Simulation summary

* wurtzite GaN, Mn substitutional on Ga next to a Sn substitutional on Ga, charge +1, spin 2, about C1 symmetry, nucleus: Ga with 4 N at 1.92 to 1.96 Å, 3.26 Å from the atom with the most spin: HSE06 (remark: the isotropic part lacks core polarization) isotropic ⁶⁹Ga hyperfine coupling a 17.4 MHz, axial ⁶⁹Ga hyperfine coupling b (A∥ = a + 2b) 1.11 MHz
* monoclinic Ga2O3, Ca substitutional on Ga next to a Hf substitutional on Ga, charge +1, spin 1/2, on the Ga site with 6 O at a mean 2.00 Å and the Ga site with 6 O at a mean 2.00 Å, about C1 symmetry, nucleus: Ga with 4 O at 1.80 to 1.91 Å, 1.91 Å from the atom with the most spin: r2SCAN on HSE06 geometries (remark: the isotropic part lacks core polarization; in a test radical the isotropic part was over 25% off the all-electron value) isotropic ⁶⁹Ga hyperfine coupling a -73.8 MHz, axial ⁶⁹Ga hyperfine coupling b (A∥ = a + 2b) 1.45 MHz